[PBEsol] Fe4Pt3Pd2 in C2/m: polycrystalline P-wave velocity = 4.927 km/s, v_t (polycrystal) = 2.528 km/s, θ_D^el = 353.4 K
[HSE06] MgPt5Pd2 in I4/mmm, (100) surface, 9.7 Å film: workfunction = 5.20 eV